We ran r2SCAN-D4//ωB97X-D3(BJ) on the gas-phase dissociative electron attachment e⁻ + Si(OH)2(OMe)2 → Si(OH)(OMe)2 + OH⁻ (remark: not checked against measurements) and found that its thermodynamic threshold energy at 0 K is 4.00 eV.
When RuCp2 adsorbed on bare β-Si3N4(0001) (coverage 0.67 per nm², intact) is calculated with r2SCAN+rVV10 (remark: partly dissociated, with a bond stretched by over 18%; the surface is metastable, as it has a lower form), the deformation energy of the substrate is 1.99 eV, the adsorbate preparation energy is 5.64 eV, the E_int between the deformed adsorbate and surface is -10.20 eV and the E_c^nl contribution to E_ads is -0.72 eV.
When a capacitor stack at 0 V (film: wurtzite Al0.75Sc0.25N (0001), both electrodes: B-terminated TiB2 (0001)) (8 cation layers thick, ordered alloy with zigzag minority-cation chains, AlB2-type TiB2 strained to match the film, abrupt interfaces, single domain) is calculated with TASK on r2SCAN+rVV10 geometries (remark: the same calculation in r2SCAN+rVV10 missed its lab check; the electrode is strained by up to 6.8%; includes any change in the interface's bonding), the n-type SBH difference between polarization states (away from minus toward the electrode) is -1.44 eV.
When (Al_Hf, V_O) defect pair at the 180° domain wall parallel to (010) in the polar orthorhombic Pca2₁ phase of HfO2 (with the tetragonal pattern reversed and the polar layers in register, which is locally Pbca, charge +1, defect at (0, 0, 0) and (0.25, -0.25, 0.25) of the non-polar parent's cell, 3-fold O site, one defect per 53 Å² of wall, wall moving with oxygen staying in its cation tetrahedron) is calculated with PBEsol on r2SCAN+rVV10 geometries (remark: not checked against measurements; the top may be too high, as the path runs back on itself; uncorrected for its images' field, which can attract the wall), the activation energy of the single wall step that crosses the defect, taken in the easier direction is 1.085 eV, the activation energy for the domain wall to step through the defect (harder direction) is 1.269 eV, the largest overall uphill energy for the domain wall to get past the defect, easier of the two directions is 1.937 eV and the highest overall energy barrier for domain-wall motion past the defect in the harder direction is 2.208 eV.
We ran rev-vdW-DF2 on HCOOH on the (211) surface of iridium and found that its ΔE_ZPE,ads is 0.02 eV, its net atoms-in-molecules (AIM) charge of the adsorbate is 0.03 e, its adsorbate-induced work function change, one adsorbate per 1.09 nm² is -0.71 eV and its largest harmonic frequency of the adsorbed species is 3033 cm⁻¹.
When the gas-phase dissociation BMe2Cl⁺ → BMe2⁺ + Cl is calculated with ωB97M-V//ωB97X-D3(BJ) (remark: not checked against measurements), the 0 K dissociation energy is 1.02 eV.
We ran PBE0-D3(BJ)//ωB97X-D3(BJ) on the gas-phase dissociative ionization e⁻ + guan → (CH3)2NCNCH(CH3)2 + NiPr⁺ (rearranged) + 2 e⁻ (parent molecule: the neutral radical of the N,N'-diisopropyl-2-dimethylamidoguanidinato ligand) (remark: not checked against measurements) and found that its thermodynamic threshold energy at 0 K is 9.58 eV.
When dissociative electron ionisation of an isolated InHF2 molecule giving neutral InHF, F⁺ and 2 outgoing electrons is calculated with ωB97M-V//ωB97X-D3(BJ) (remark: not checked against measurements), the thermodynamic threshold energy at 0 K is 22.21 eV.
When the Al–As pair (neutral atoms, isolated) (lowest electronic state found, classical scattering, repulsive part of the potential, vs. center-of-mass energy) is calculated with scalar-relativistic ωB97M-V (remark: not checked against measurements), the diffusion cross-section Q⁽¹⁾ at E = 100 eV is 3.16 Å², the diffusion cross-section Q⁽¹⁾ at E = 300 eV is 1.83 Å², the diffusion cross-section Q⁽¹⁾ at E = 1000 eV is 0.926 Å² and the diffusion cross-section Q⁽¹⁾ at E = 3000 eV is 0.426 Å².
When the ionizing electron–RhH(CO)4 collision producing RhH(CO)3 + CO⁺ + 2e in the gas phase is calculated with ωB97M-V//ωB97X-D3(BJ) (remark: not checked against measurements), the thermodynamic threshold energy at 0 K is 14.88 eV.
When an In atom (neighbours O at 2.12, 2.13, 2.13, 2.16, 2.28 and 2.35 Å; nearest metal Zn at 2.95 Å; 5.66 Å from the defect) at an O vacancy holding one H (charge 0; as H on metal; the missing O was bonded to 1 Ga and 2 Zn; nearest metals Ga at 1.7 Å, Zn at 2.1 Å, In at 2.6 Å, Zn at 3.0 Å and Zn at 3.4 Å) in a-InGaZnO4 is calculated with LAK on r2SCAN geometries (remark: a learned potential made the glass; this form is never the stable one in HSE06), the s-like net spin within the atom's PAW radius is 0.001 electrons, the p contribution to the atom's net spin in its projector augmented-wave (PAW) sphere is 0.000 electrons and the d-projected spin population within the atomic PAW sphere is 0.000 electrons.
We ran r2SCAN on r2SCAN+rVV10 geometries on a C atom (in C8H10O2Ru; bonded to 3 H and C; one of 2 alike) of the adsorbed product of the step Ru(dmbd)(CO)3 → Ru(dmbd)(CO)2* + CO* (dmbd = 2,3-dimethylbutadiene) on O-precovered Ru(0001) (0.25 ML, hcp sites, 2×2) (surface coverage 0.99 nm⁻²) (remark: the product may have lower forms) and found that its initial-state Bader charge of C (no core hole) is 0.01 e, its final-state partial charge on C from Bader analysis, including the charge of the core hole is -1.11 e, its change in adsorbate Bader electron population from the ground state to the core-hole state (overestimates electron transfer) is 0.74 and its spread of the C 1s initial-state shifts across like atoms (highest minus lowest) is 0.12 eV.
When an O atom (neighbours Ga at 1.89 Å (which has 4 O), Ga at 1.90 Å (3 O), Zn at 2.05 Å (4 O), Zn at 2.37 Å (4 O); 2.36 Å from the defect) at an O vacancy (charge 0; the missing O was bonded to 1 In, 1 Ga and 2 Zn; nearest metals Ga at 1.7 Å, In at 1.9 Å, Zn at 2.4 Å, Zn at 2.9 Å and Zn at 2.9 Å) in amorphous In-Ga-Zn oxide (In:Ga:Zn = 3:1:2) (1 eV broadening, energy scale calibrated to ZnO's measured peak) is calculated with LAK with a full core hole on r2SCAN geometries (remark: such values missed their lab check; a learned potential made the glass; includes a lasting rearrangement of the glass), the X-ray absorption onset E_onset at the O K edge (0.25 Mb criterion) is 532.52 eV, the O K-edge XAS intensity-weighted average energy (IWAE, 528–548 eV) is 538.49 eV, the O K-edge XANES peak energy (peak 1 of 3) is 534.6 eV, the O K-edge XAS peak position (peak 2 of 3) is 537.2 eV and the energy of the 3rd of 3 peaks in the O K-edge XAS spectrum is 546.5 eV.
We ran r²SCAN on a freestanding 0.46 nm (111) film of Mo3Si (space group Pm-3n) (7 atomic layers, symmetric Si termination) and found that its relaxed d_1,2 (top layer = 1) is 0.660 Å, its relaxed d_2,3 (top layer = 1) is 0.460 Å and its relaxed d_3,4 (top layer = 1) is 0.736 Å.
We ran CCSD(T)//ωB97X-D3(BJ) on gas-phase negative ion formation via e⁻ + SiClBr2I → SiClBrI + Br⁻ (remark: not checked against measurements) and found that its thermodynamic threshold energy at 0 K is 0.47 eV.
When the reaction CHO2* → H* + CO2 at a full inhibitor layer of HCOOH (bound by HCOOH → CHO2* + ½ H2; 6.7 per nm²) on bare Cu(111) (1.48 nm² cell) is calculated with transition-state theory on rev-vdW-DF2//r2SCAN+rVV10 (remark: r2SCAN+rVV10 missed its lab check on layers' densities and losses; a higher saddle may lie on the way; other bonds change too), the Arrhenius E_a,fwd at 250 °C is 0.73 eV, the lg(k_forward/s⁻¹) at 250 °C is 6.8 and the log10 of the back-reaction rate constant in s⁻¹ at 250 °C is 4.6.
We ran r2SCAN+rVV10 on a C atom (in C7H6O; bonded to 3 C) of reacted benzaldehyde (turned into C8H9O (with CH3 from the slab, on Si)) on amorphous SiO2 surface with Si-CH3 species at an areal density of 4.1 nm⁻² (surface coverage 0.69 nm⁻²) (remark: one small patch, and a learned potential made the glass; other products may be lower) and found that its length of the shortest carbon–carbon bond is 1.39 Å, its largest bond length d(C–C) is 1.51 Å and its height z (z = 0 at the top heavy atom of the adsorbate-free surface) is 0.3 Å.
We ran PBE0-D3(BJ)//ωB97X-D3(BJ) on the gas-phase dissociative ionization e⁻ + Sn(tBu)(NMe2) → Sn(NMe2) + tBu⁺ + 2 e⁻ (remark: not checked against measurements) and found that its thermodynamic threshold energy at 0 K is 8.51 eV.
When a vacuum-separated Hf0.5Zr0.5O2 (011) slab containing 5 cation planes and constructed from the antipolar orthorhombic structure (space group Pbca) (Miller indices referred to a 10.0 × 5.2 × 5.1 Å cell, alternating Hf and Zr planes, clean surface) is calculated with r2SCAN+rVV10 (remark: not checked against measurements; it may have no barrier to the lower form; only metastable; the k-mesh can miss a band edge), the bulk-referenced EA on the higher-vacuum-level side of the slab is 2.64 eV and the χ (bulk CBM, lower-E_vac side) is 2.07 eV.
We ran r2SCAN-D4/SMD//B3LYP-D4 on aqueous Si–Si bond cleavage in SiH(SiH3)2-SiH3 (a cluster model of silicon) by H2O with the assistance of HF (3 additional explicit water molecules, 1 M etchant, direct pathway without adduct formation) (remark: this method missed its lab check; the change with temperature is unreliable) and found that its lg(k/s⁻¹) per bond from Eyring theory at 80 °C and c(etchant) = 1 mol/L is -10.5.
When the band of the antisymmetric deformation of CH3 bonded to C (mixed with the scissor of CH2 bonded to C and N; 5 modes per cell) at the reacting site after the step Ge-H* + Hf(NEtMe)4 → Ge-Hf(NEtMe)3* + HNEtMe on hydrogen-terminated germanium (100)-(2×1) with one hydrogen atom at each end of every dimer (computational cell 1.3 nm² in area) is calculated with GGA-PBEsol (remark: the product may have lower forms), the harmonic vibrational frequency (intensity-weighted average) is 1409 cm⁻¹.
We ran GGA-PBEsol on tetragonal (P42/nmc) ZrO2 co-doped with Y on 12.5% and Si on 6.25% of the cation sites, with compensating vacancies on 3.12% of the O sites (σ = 0, single SQS configuration, Zr26Y4Si2O62) (remark: the same calculation in r2SCAN+rVV10 missed its lab check) and found that its energy difference from the polar Pca2_1 phase, E − E(Pca2_1) is -70.2 meV per formula unit.
We ran r²SCAN on Y3Zn11 (space group Immm) (r²SCAN geometry, a < b < c setting) and found that its ⟨v_F⟩ is 5.80 ×10⁵ m/s.
We ran LDA on the P21/c monoclinic phase of Hf0.5Zr0.5O2 with Y dopants at 6.25% of cation sites and charge-neutralizing O vacancies at 1.56% of sites (in-plane lattice fixed to the polar phase's (111) plane at +2% biaxial strain, most stable orientation of this phase, one Hf15Zr15Y2O63 special quasirandom structure) (remark: not checked against measurements) and found that its shortest lattice parameter of the pseudocubic cell is 4.933 Å, its pseudocubic lattice parameter b_pc, with a_pc ≤ b_pc ≤ c_pc is 5.079 Å and its longest pseudocubic lattice parameter is 5.287 Å.
We ran r2SCAN+rVV10 on the reaction Hf-O + HF → Hf-F + H-O of one molecule with one Hf-O bond in amorphous HfAl2O5 (at one 2.29 Å bond picked as typical, with the attacked Hf bonded to 7 O, and the leaving O to 3 Hf at angles of 94° and 103° to the bond, in the product) (remark: a learned potential made the glass; other bonds change too; the molecule falls apart with no barrier) and found that its r(Hf_attacked–O_leaving) is 3.31 Å, its internuclear distance r between the attacked hafnium and the fluorine of the attacking molecule is 2.33 Å, its F(molecule)–H(transferred) distance is 3.33 Å and its interatomic distance between the departing O and the migrating H is 0.98 Å.
We ran LAK + Landauer transport on P at the Σ5 symmetric tilt GB in bcc Mo with boundary plane (210) and tilt axis [001] (sitting substitutionally on Mo positions, solute excess counted as 1.13 solute atoms per nm²) (remark: the same calculation in r2SCAN missed its lab check on pure metals' clean boundaries; may not be converged) and found that its solute-induced increase in specific grain boundary resistance is 0.030 fΩ m², its resistance–area product (RA) is 1.02 fΩ m², its mean electron reflection probability is 54.4 % and its specific Landauer conductance (per unit area) is 0.5324 ×10¹⁵ S/m².
We ran rev-vdW-DF2 on the reaction Ti(N(CH3)2)Cl* → Ti(N(CH3)2)* + Cl* on N/Ti-terminated TiN(100) (remark: this method missed its lab check) and found that its reaction barrier measured from the adsorbed reactant is 1.60 eV.
When the reaction Al-O + NH3 → Al-NH2 + H-O of one molecule with one Al-O bond in Al2O3 (amorphous) (at one 1.75 Å bond picked for a low product, with the attacked Al bonded to 4 O, and the leaving O to 2 Al at an angle of 141° to the bond, in the product) is calculated with r2SCAN+rVV10 (remark: a learned potential made the glass; other bonds change too; the molecule splits at another bond first; the attacked bond doesn't fully break), the r(Al_attacked–O_leaving) is 1.84 Å, the internuclear distance r between the attacked aluminum and the nitrogen of the attacking molecule is 1.87 Å, the N(molecule)–H(transferred) distance is 3.87 Å and the interatomic distance between the departing O and the migrating H is 0.98 Å.
We ran PBEsol + harmonic transition-state theory on rescaled r2SCAN geometries and vibrations on interstitial O diffusion in TaN (space group P-62m) (O kicks out N and occupies its site en route, parallel to [001], the direction of fastest transport, in 1 bar H2O + 1 bar H2, dilute-solution approximation, ignoring compound precipitation) (remark: not checked against measurements; a lower path may have been missed) and found that its log10 permeability in atoms/(m·s) at 100 °C is -47.2, its log10 permeability in atoms/(m·s) at 400 °C is -16.8 and its log10 permeability in atoms/(m·s) at 800 °C is -2.6.
We ran r2SCAN+rVV10 on the band of the Ge-Si stretch of SiH bonded to two Cl and Ge (mixed with the skeletal bend at SiH bonded to two Cl and Ge; one mode per cell) at the reacting site after the step SiH2Cl2(g) → SiHCl2* + H* (at two bonded surface atoms (bare Ge and bare Ge)) on otherwise H-covered Si(110) (1.3 nm² cell) (remark: not checked against measurements; this method's intensities are noisy on Si and Ge, and weak ones by twofold or more; the product may have lower forms) and found that its IR intensity per cell from the dynamic dipole normal to the surface is 0.0 km/mol.
When the gas-phase oxidative addition Rh(hfac)(CO)2 + SiH4 → RhH(SiH3)(hfac)(CO)2 (hfac: hexafluoroacetylacetonate) is calculated with ωB97M-V//ωB97X-D3(BJ), the ratio of the Eckart tunneling-corrected to the uncorrected rate constant for the highest TS at 100 °C is 1, the ratio of the Eckart tunneling-corrected to the uncorrected rate constant for the highest TS at 200 °C is 1, the ratio of the Eckart tunneling-corrected to the uncorrected rate constant for the highest TS at 300 °C is 1 and the ratio of the Eckart tunneling-corrected to the uncorrected rate constant for the highest TS at 400 °C is 1.
We ran r2SCAN-D4//ωB97X-D3(BJ) on the gas-phase dissociative electron attachment e⁻ + tBuNHNH2 → (CH3)3CNNH2 + H⁻ (parent molecule: tert-butylhydrazine) (remark: not checked against measurements) and found that its thermodynamic threshold energy at 0 K is 2.46 eV.